r2SCAN+rVV10 gives the 4-cation-layer free-standing (110) slab of α-PbO₂-structured TiO₂ (Pbcn) (planes indexed using lattice constants 4.5, 5.5, 4.9 Å, after adsorption of 2 HF on each face of the 35 Å² cell) (remark: not checked against measurements) a mean bond length in cation layer 1 (counted from the surface, mean of both faces) of 1.925 Å and a mean bond length in cation layer 2 (counted from the surface, mean of both faces) of 1.941 Å.